Q: What does DFT-r2SCAN give for the (111) surface of epsilon-Ti2N in P42/mnm?
A: The work function φ is 4.17 eV.

Task: estimate the r2SCAN+rVV10 result for rhombohedral Hg4TeSe3 in R3m, rhombohedral.
Answer: density ρ 7.97 g/cm³, energy relative to competing phases 30 meV per atom, cohesive energy 1.90 eV per atom and electronic density of states at the Fermi level N(EF) 0.03 per eV per atom

Q: What does Boltzmann equation in r2SCAN give for triclinic Na2Se2O7 in P-1, triclinic?
A: The wave-like tunneling fraction of the lattice thermal conductivity at room temperature from the Boltzmann transport equation with r2SCAN is 36.29 %, the lattice thermal conductivity anisotropy ratio κ_max/κ_min at room temperature (BTE, r2SCAN) is 1.49, the lattice thermal conductivity along the least conductive direction at room temperature (BTE, r2SCAN) is 0.78 W/(m·K), the average phonon linewidth-to-frequency ratio at room temperature from the Boltzmann transport equation with r2SCAN is 6.77 % and the average lattice thermal conductivity at room temperature (r2SCAN) is 0.984 W/(m·K).

Q: What does DFT-HSE06 give for Tl2CS3 in C2/c?
A: The formation energy per atom is -0.10 eV per atom.
When Tl2CS3 (phase not stated) is measured, the formation enthalpy is -87.9 kJ/mol (298 K).

Q: What does DFT-r2SCAN give for LiCu2Se2 in P-3m1?
A: The volume per atom is 17.5 Å³ per atom.

Q: What does DFT-r2SCAN give for tetragonal MgTi4Co5 in P4/mmm, tetragonal (remark: the magnetic order is undecided)?
A: The site magnetic moment (max.) is 1.40 μ_B, the magnetic polarization J is 0.28 T, the magnitude of the spin polarisation of the Fermi-level density of states is 52 % and the energy advantage of parallel spin alignment over the best alternative arrangement is 2 meV per magnetic atom.

Q: What does DFT-r2SCAN give for rhombohedral Sn2O3 in R-3, rhombohedral?
A: The volume per atom is 17.7 Å³ per atom.

Q: What does r2SCAN+U give for orthorhombic MgCo2Mn2O8 in Imm2, orthorhombic?
A: The magnetic moment per atom is 0.00 μB/atom.